Relaxed structures from a DFT study of the etch step *Sn + *OH + HBr(g) → *Sn-Br + H2O(g) (HBr turning OH into H2O) on hydroxylated rutile SnO2(110), with 4.7 terminal OH and 4.7 bridging OH per nm²

They can include metastable forms, forms that only their symmetry keeps from distorting, and reference structures, such as a clean host or a free molecule. Many lattices were held, and may come from another functional. Learned potentials proposed many of the starting structures, and made any amorphous part.

A slab (1 Br, 23 H, 107 O and 48 Sn atoms), relaxed in r2SCAN+rVV10 with the first 90 atoms held:
179
Lattice="11.7086 0 0 4.0184 10.9974 0 0 0 30" pbc="T T F"
H 0.828 0.143 6.003
H 3.453 1.976 6.006
H 6.062 3.806 6
H 8.692 5.643 6.003
H 11.317 7.475 6.007
H 13.927 9.304 6.001
O 2.922 1.295 6.444
O 5.537 3.125 6.444
O 8.164 4.962 6.444
O 10.786 6.794 6.445
O 13.402 8.622 6.445
O 4.319 10.459 6.444
H 6.565 1.755 6.693
H 9.187 3.588 6.692
H 11.807 5.422 6.694
H 2.718 7.256 6.695
H 5.341 9.089 6.694
H 7.963 10.921 6.693
O 7.095 1.01 7.107
O 9.716 2.843 7.107
O 12.337 4.676 7.109
O 3.249 6.51 7.108
O 5.871 8.343 7.108
O 8.492 10.176 7.108
O 9.669 0.12 8.24
O 12.29 1.953 8.241
O 3.202 3.786 8.242
O 5.824 5.619 8.24
O 8.445 7.452 8.241
O 11.066 9.284 8.242
Sn 2.659 1.777 8.392
Sn 5.279 3.61 8.392
Sn 7.901 5.443 8.391
Sn 10.522 7.275 8.392
Sn 13.143 9.109 8.392
Sn 4.056 10.942 8.392
Sn 8.5 1.793 8.464
Sn 11.122 3.626 8.466
Sn 2.034 5.459 8.466
Sn 4.655 7.292 8.465
Sn 7.277 9.125 8.466
Sn 9.898 10.958 8.466
O 4.719 1.633 8.638
O 7.339 3.466 8.635
O 9.961 5.299 8.638
O 12.582 7.132 8.639
O 3.494 8.965 8.635
O 6.116 10.798 8.637
O 7.262 0.776 9.745
O 9.883 2.609 9.745
O 12.504 4.442 9.746
O 3.417 6.274 9.745
O 6.038 8.107 9.745
O 8.659 9.94 9.746
O 11.658 0.071 10.449
O 2.571 1.904 10.45
O 5.192 3.738 10.449
O 7.813 5.571 10.449
O 10.434 7.403 10.45
O 13.055 9.236 10.45
Sn 1.314 0.911 11.747
O 5.114 1.058 11.712
Sn 3.936 2.744 11.747
O 7.735 2.891 11.712
Sn 6.556 4.577 11.747
O 10.356 4.724 11.713
Sn 9.178 6.41 11.747
O 12.977 6.557 11.713
Sn 11.799 8.243 11.747
O 3.89 8.39 11.713
Sn 14.42 10.076 11.748
O 6.511 10.223 11.714
Sn 7.173 0.905 11.802
Sn 9.794 2.737 11.802
Sn 12.415 4.57 11.802
Sn 3.328 6.403 11.802
Sn 5.949 8.236 11.802
Sn 8.57 10.069 11.803
O 9.226 0.759 11.857
O 11.847 2.592 11.857
O 2.76 4.425 11.857
O 5.381 6.258 11.858
O 8.002 8.091 11.858
O 10.623 9.924 11.857
O 2.657 1.782 13.054
O 5.278 3.615 13.054
O 7.899 5.448 13.054
O 10.52 7.281 13.055
O 13.141 9.114 13.055
O 4.054 10.947 13.054
O 7.122 0.974 13.859
O 9.742 2.805 13.855
O 12.365 4.639 13.852
O 3.277 6.473 13.851
O 5.903 8.307 13.852
O 8.524 10.14 13.858
Sn 11.695 0.017 15.105
O 9.641 0.161 15.051
Sn 2.61 1.848 15.105
O 12.264 1.996 15.054
Sn 5.232 3.679 15.111
O 3.18 3.826 15.053
Sn 7.851 5.516 15.105
O 5.797 5.656 15.053
Sn 10.474 7.347 15.105
O 8.42 7.496 15.056
Sn 13.094 9.179 15.107
O 11.041 9.327 15.052
Sn 5.85 0.009 15.175
O 4.67 1.695 15.206
Sn 8.465 1.84 15.17
O 7.289 3.527 15.206
Sn 11.086 3.676 15.165
O 9.909 5.361 15.193
Sn 13.71 5.507 15.163
O 12.533 7.193 15.197
Sn 4.623 7.341 15.159
O 3.444 9.026 15.199
Sn 7.246 9.179 15.17
O 6.064 10.86 15.192
O 7.207 0.855 16.487
O 9.823 2.684 16.47
O 12.458 4.508 16.46
O 3.374 6.337 16.462
O 5.993 8.167 16.456
O 8.607 10.03 16.482
O 11.607 0.143 17.163
O 2.54 1.962 17.167
O 5.152 3.789 17.184
O 7.769 5.627 17.167
O 10.388 7.474 17.164
O 13.003 9.31 17.169
O 10.309 4.783 18.248
O 6.453 10.273 18.236
O 12.935 6.613 18.268
O 3.844 8.44 18.267
Sn 1.286 0.95 18.45
O 5.097 1.128 18.384
O 7.677 2.933 18.355
Sn 9.152 6.455 18.45
Sn 14.398 10.111 18.449
Sn 3.895 2.787 18.466
Sn 9.757 2.809 18.531
Sn 6.53 4.627 18.456
Sn 12.365 4.639 18.521
Sn 3.284 6.465 18.524
Sn 5.902 8.303 18.512
Sn 11.772 8.28 18.455
Sn 7.146 0.944 18.559
Sn 8.515 10.134 18.553
O 9.223 0.798 18.669
O 11.832 2.628 18.663
O 2.728 4.46 18.673
O 5.363 6.299 18.671
O 7.976 8.12 18.67
O 10.591 9.946 18.666
O 2.687 1.724 19.815
O 5.24 3.676 19.83
O 7.939 5.404 19.816
O 10.559 7.227 19.811
O 13.181 9.066 19.81
O 4.089 10.898 19.812
H 3.209 0.952 20.226
H 8.487 4.667 20.228
H 11.095 6.474 20.22
H 13.711 8.319 20.228
H 4.623 10.151 20.226
H 5.688 3.035 20.426
O 9.586 3.362 20.476
O 12.088 5.126 20.47
O 3.025 6.955 20.475
O 5.642 8.797 20.467
O 8.107 10.566 20.479
H 7.506 9.891 20.836
H 11.519 4.458 20.885
H 2.504 6.272 20.924
H 5.126 8.113 20.92
H 9.118 2.684 20.989
Br 7.025 1.228 21.132
